In4ZnMgO8 in F-43m, #216 was studied in BLYP, where its calculated band gap equals 1.7 eV.